monoclinic antimony(III,V) oxide (SbO₂) in C2/c, no. 15, lattice fixed to that of BiO₂ by M06-HF => theoretical electronic band gap 9.07 eV; vs experiment: unstrained SbO2 (phase not stated): optical gap 2.95 eV (UV spectroscopy)
CdGeTeO6 in P312 by rSCAN => theoretical electronic band gap 2.64 eV